Calculated properties

According to hybrid DFT (HSE06), the (110) surface of MgSnBi2 [I-42d] (11.9 Å film) has a calculated minimum direct band gap of 0.755 eV.